Computed values

LDA predicts that VTa<sub>2</sub>NbSe<sub>8</sub> (Pmmm) has a computed band gap of 0.00 eV.

MS2 predicts that RhCo (P-6m2) (+3% biaxial strain in the (0001) plane, other dimensions held) has a N(E) within ~0.2 eV of E<sub>F</sub> of 0.899 states/eV per atom, a Fermi-surface average of v<sub>F</sub> of 3.951 10⁵ m/s, an electron spin polarization in an energy window around E<sub>F</sub> of -40.92 % and a maximum site-projected spin moment of 2.110 μ_B.

r²SCAN predicts that Ba2SrIrO6 (Fm-3m) (-1% uniaxial strain along [001]) (remark: not the ground state) has a magnetic moment of 0.30 μB/atom.

HSE predicts that PbHgSeTe (P3m1) (remark: doubtful: the gap is so narrow that the bands may be crossed or inverted) has a computed band gap of 0.11 eV.